Task: estimate the hybrid DFT (HSE06) result for a Ti-on-In substitution (Ti_In) in h-YInO3 (sublattice concentration 1/6) (remark: doubtful: it includes the strain energy of another functional's geometry).
Answer: substitution energy -3.28 eV

Task: estimate the SOGGA result for a (010)-oriented surface of NiAs-type IrSn (P63/mmc) (10.3 Å thick layer).
Answer: work function 4.40 eV

Q: What does SCAN+rVV10 give for a P-on-Te substitution (P_Te) in ZrInTe (P4/nmm) (sublattice concentration 1/8) (remark: doubtful: it includes the strain energy of another functional's geometry)?
A: The substitution energy is 0.36 eV.

Q: What does DFT (LDA) give for the (100) surface of CaZn3Ge2 (C2/m) (7.2 Å film) (remark: doubtful: it includes the strain energy of another functional's geometry)?
A: The specific surface energy is 0.85 J m⁻².

Task: estimate the HSE12 result for a (11-20)-oriented surface of RuRh2Pd (R-3m) (4.0 Å thick layer).
Answer: work function 4.01 eV

Q: What does vdW-DF-cx give for a neutral Te-site vacancy (V_Te) (site 1 of 4) in ordered Hf0.5Zr0.5SeTe (Pm) (periodic cell with 24 atoms)?
A: The DOS within ~0.4 eV of EF is 0.411 states/eV per atom.

Q: What does HISS give for a (110)-oriented surface of NiCu3 (P4/mmm) (5.3 Å thick layer)?
A: The work function is 4.63 eV.

Task: estimate the rev-vdW-DF2 result for neutral H at an interstitial site (H_i) in Ca2RhPt3 (R-3m) (periodic cell with 24 atoms).
Answer: DOS within ~0.4 eV of EF 0.549 states/eV per atom

Task: estimate the r²SCAN+SOC result for a neutral Ir-on-Ti antisite defect (Ir_Ti) in Ti3Ir2Zn3 (P-62m) (24-atom simulation cell, with respect to the elemental phases) (remark: doubtful: it includes the strain energy of another functional's geometry).
Answer: E_f 1.06 eV

Task: estimate the SevenNet-0 (machine-learned potential) result for ordered Ba1.5Ca0.5AuO2Cl (Pm).
Answer: transverse acoustic velocity vT in polycrystalline form 1.722 km/s and elastic Debye temperature θD 197.2 K

Q: What does HISS give for Ta4GaAlC2 (P-6m2)?
A: The calculated band gap is 0.00 eV.

Q: What does PET-MAD-S 1.6 (machine-learned potential) give for SrLa4Ag5 (P4/mmm) (remark: without LO-TO splitting)?
A: The highest phonon wavenumber at q = 0 (without LO–TO splitting) is 114 cm⁻¹.